Computed values

| Crystal | Space group | Case | Theory | Remark | Result |
|---|---|---|---|---|---|
| beta-Si3N4 | P6_3/m, #176 | point defect Os_Si, charge +2, spin 1, about Cs symmetry, nucleus: N with 2 Si at 1.80 Å and 1 Os at 1.89 Å, 1.89 Å from the atom with the most spin | DD-PBE0 on HSE06 geometries | the ground state is unsure | a_iso(¹⁴N) 2.78 MHz; ¹⁴N dipolar HFCC A_dip (A∥ = A_iso + 2A_dip) 5.94 MHz; CQ(¹⁴N) 1.48 MHz; spin-up minus spin-down electron count in the atom's Voronoi cell 0.261 electrons |
| wurtzite AlN | P6_3mc, #186 | Ga_Al-Li_Al complex, charge -1, spin 1/2, about Cs symmetry, nucleus: N with 3 Al at 1.88 to 1.89 Å and 1 Ga at 1.97 Å, 2.97 Å from the atom with the most spin | DD-PBE0 on HSE06 geometries | - | a_iso(¹⁴N) 3.38 MHz; ¹⁴N dipolar HFCC A_dip (A∥ = A_iso + 2A_dip) 2.49 MHz; CQ(¹⁴N) 1.11 MHz; spin-up minus spin-down electron count in the atom's Voronoi cell 0.043 electrons |
| h-BN | P63/mmc | Be on B's site next to Be on B's site, at the measured lattice, charge +1, spin 3/2, about C1 symmetry, nucleus: N with 2 B at 1.45 Å and 1 Be at 1.66 Å, 2.68 Å from the atom with the most spin | HSE06 | - | a_iso(¹⁴N) 7.61 MHz; ¹⁴N dipolar HFCC A_dip (A∥ = A_iso + 2A_dip) 7.65 MHz; CQ(¹⁴N) 3.49 MHz; asymmetry of the EFG tensor 0.45; spin-up minus spin-down electron count in the atom's Voronoi cell 0.485 electrons; local s-channel spin population (PAW-sphere projection) 0.014 electrons |
| wurtzite GaN | P6_3mc, #186 | point defect Pt_Ga, charge +1, spin 1, about Cs symmetry, nucleus: N with 3 Ga at 1.95 to 1.96 Å and 1 Pt at 2.11 Å, 2.11 Å from the atom with the most spin | DD-PBE0 on HSE06 geometries | the ground state is unsure | a_iso(¹⁴N) 17.4 MHz; ¹⁴N dipolar HFCC A_dip (A∥ = A_iso + 2A_dip) 6.58 MHz; CQ(¹⁴N) 1.50 MHz; spin-up minus spin-down electron count in the atom's Voronoi cell 0.329 electrons |